First-principles data

With r2SCAN with HSE06 band edges, we obtain for P on Si's site in SrMg3SiN4 [I41/a] a unpaired electrons (charge +1) of 0.00, a unpaired electrons (charge 0) of 1 and a unpaired electrons (charge -1) of 0.00.

With r2SCAN with HSE06 band edges, we obtain for a V(P) center in marcasite-type FeP2 a unpaired electrons (charge +3) of 4, a unpaired electrons (charge +2) of 3, a unpaired electrons (charge +1) of 2, a unpaired electrons (charge 0) of 1 and a unpaired electrons (charge -1) of 0.00.

With r²SCAN, we obtain for orthorhombic HfVP (001) [Pnma] (Hf termination above P) a work function of 4.04 eV.

With r2SCAN+rVV10 with HSE06 band edges, we obtain for Ir on In's site in zinc-blende InAs [F-43m] a transition level above valence band (+2/+1) of 0.09 eV, a transition level below conduction band (+2/+1) of 0.34 eV, a transition level above valence band (+1/0) of 0.41 eV and a transition level below conduction band (+1/0) of 0.02 eV.

With r²SCAN, we obtain for the (001) surface of MgVRhIr [P4mm] (ending in half a plane of Mg over Rh and, on the other side, ending in half a plane of Mg over Ir) a mean surface energy of 1.89 J/m² and a mean tensile surface stress averaged over directions of 0.6 N/m.

Calculations on monoclinic PbLa2I8 [C2/m] with r2SCAN+rVV10 yield a theoretical band gap of 2.28 eV.

With HSE, we obtain for vanadium replacing Si in hexagonal SiP2O7 [P6_3/m] a transition level above valence band (-2/-3) of 8.01 eV and a transition level below conduction band (-2/-3) of 0.18 eV.

Calculations on a random substitutional alloy of Cr3Ge0.5Ir0.5 [Pm-3n] with r²SCAN yield a volume of 13.4 Å³ per atom.

Calculations on monoclinic Bi2Pd(SeO3)4 (100) [P2_1/c] (O termination above BiO, from the bulk band edges) with HSE yield an electron affinity of 3.73 eV.

Experimentally, AgCl (Fm-3m) has an electron affinity of 3 eV. With r²SCAN, we obtain for B1 AgCl (311) (half a layer of Cl termination above Ag, from the bulk band edges) an electron affinity of 4.52 eV.

Calculations on Sb on Ga's site in Ga2SbP [I-42d] with r2SCAN with HSE06 band edges (remark: further charges may be stable) yield a unpaired electrons (charge +2) of 0.00, a unpaired electrons (charge +1) of 1, a unpaired electrons (charge 0) of 0.00 and a unpaired electrons (charge -2) of 0.00.

With r2SCAN+U, we obtain for Ba5V5O14 [C2/m] a volume of 14.6 Å³ per atom.